Computed values

At the r2SCAN+rVV10 shifted to the HSE06 gap level, ordered Rb$_{0.5}$K$_{0.5}$S [No. 189] shows a n$_{o}$(589 nm) of 1.74 and a RI at 589 nm (along c) of 2.00. According to r2SCAN shifted to the HSE06 gap, N8PuSr3Th3 [R-3m, no. 166] has a n$_{o}$(589 nm) of 2.78 and a RI at 589 nm (along c) of 2.44. According to r2SCAN shifted to the HSE06 gap, double perovskite Sr$_{2}$YTaO$_{6}$ has a 589 nm index of refraction with vibration direction nearly normal to (001) of 1.98, a refractive index along the b axis at 589 nm of 1.99 and a 589 nm refractive index along an indicatrix axis inclined at 6° to a of 1.99. At the r2SCAN+rVV10 shifted to the HSE06 gap level, K$_{2}$AuU$_{2}$Se$_{6}$ [No. 12] shows an index of refraction at 589 nm along a principal axis tilted 8° from b of 1.90, a 589 nm refractive index along an indicatrix axis inclined at 38° to a of 2.32 and a refractive index at 23° from [001] at a wavelength of 589 nm of 2.61. At the r2SCAN+U shifted to the HSE06 gap level, NaCeO$_{2}$ [No. 141] shows a n$_{o}$(589 nm) of 1.89 and a RI at 589 nm (along c) of 1.94. At the r2SCAN+U shifted to the HSE06 gap level, CsYbCoO$_{3}$ [No. 63] shows a n$_{a}$(589 nm) of 1.89, a refractive index along the b axis at 589 nm of 1.76 and a RI at 589 nm (along c) of 1.85. According to r2SCAN shifted to the HSE06 gap, NaGdMo$_{2}$O$_{8}$ [No. 82] has a n$_{o}$(589 nm) of 2.18 and a RI at 589 nm (along c) of 2.11. At the r2SCAN+U shifted to the HSE06 gap level, Y$_{2}$AlVO$_{6}$ [No. 14] shows a 589 nm refractive index along an indicatrix axis inclined at 9° to a of 2.01, a 589 nm index of refraction with vibration direction nearly normal to (001) of 2.02 and a refractive index along the b axis at 589 nm of 2.03. According to r2SCAN+U shifted to the HSE06 gap, Mg2FeNbO6 [R3] has a n$_{o}$(589 nm) of 2.18 and a RI at 589 nm (along c) of 2.10. According to r2SCAN shifted to the HSE06 gap, Ca$_{4}$H$_{6}$O [No. 137] has a n$_{o}$(589 nm) of 1.87 and a RI at 589 nm (along c) of 1.85. At the r2SCAN shifted to the HSE06 gap level, Pb$_{3}$Y$_{2}$Sn$_{3}$S$_{12}$ [No. 26] shows a n$_{a}$(589 nm) of 3.17, a refractive index along the b axis at 589 nm of 3.31 and a RI at 589 nm (along c) of 3.34. According to r2SCAN+U shifted to the HSE06 gap, TiW3(PO4)6 [P1] has a 589 nm refractive index along an indicatrix axis inclined at 65° to a of 1.86, a 589 nm refractive index along an indicatrix axis inclined at 26° to a of 1.92 and a refractive index at 16° from [001] at a wavelength of 589 nm of 2.00. At the r2SCAN+U shifted to the HSE06 gap level, Tl$_{2}$Cu$_{2}$NiF$_{6}$ [No. 12] shows a refractive index at 57° from [001] at a wavelength of 589 nm of 1.91, a refractive index along the b axis at 589 nm of 1.95 and a 589 nm refractive index along an indicatrix axis inclined at 22° to a of 2.15. According to r2SCAN+rVV10 shifted to the HSE06 gap, K$_{2}$SiSeS$_{2}$ [No. 12] has a refractive index along the b axis at 589 nm of 1.93, a refractive index nearly perpendicular to (100) at a wavelength of 589 nm of 2.03 and a refractive index at 3° from [001] at a wavelength of 589 nm of 2.09. According to r2SCAN shifted to the HSE06 gap, CaCuAs$_{2}$O$_{7}$ [No. 14] has a refractive index at 45° from [001] at a wavelength of 589 nm of 1.71, a refractive index along the b axis at 589 nm of 1.80 and a 589 nm refractive index along an indicatrix axis inclined at 25° to a of 1.81. At the r2SCAN shifted to the HSE06 gap level, Ca2CuWO6 [P21/c] shows a RI at 589 nm (along c) of 2.19, an index of refraction for 589 nm light polarized perpendicular to the bc-plane of 2.24 and a refractive index along the b axis at 589 nm of 2.25.